Computed values

Task: estimate the HSE result for the B(C) defect in beta-carborundum (total magnetization (μB): 2 for q = +1, 1 for q = 0) (remark: from an extrapolated curve; such barriers missed their lab check, and real ones can be far lower).
Answer: electron capture barrier Eb (classical, CCD, initial charge state q = +1) 1.65 eV, Marcus barrier height for electron trapping at the defect with charge +1 2.19 eV, classical barrier to hole trapping by the defect in charge state 0, from configuration-coordinate curves 0.02 eV and activation barrier for capture of a hole at charge 0, Marcus model 0.02 eV

Task: estimate the HISS result for the N(O) defect in bixbyite yttrium sesquioxide (total magnetization (μB): 1 for q = +2, 0 for q = +1) (remark: one charge is never the lowest (negative U); the spin is unsure; such barriers missed their lab check, and real ones can be far lower).
Answer: electron capture barrier Eb (classical, CCD, initial charge state q = +2) 1.37 eV and Marcus barrier height for electron trapping at the defect with charge +2 1.02 eV